First-principles data

Crystal & Symmetry & System & Functional & Mean atomic volume [A^3/atom] \\
\hline
In3GaAl2As6 & Cm, monoclinic & +2.4% (001) biaxial strain & DFT-r2SCAN & 26 \\